{"formula": "Mn5Si3-type V5Si3", "case": "neutral vanadium vacancy (15-fold site), vanadium-rich, 32 atoms/cell", "xc": "PBE", "formation energy [eV]": 2.39}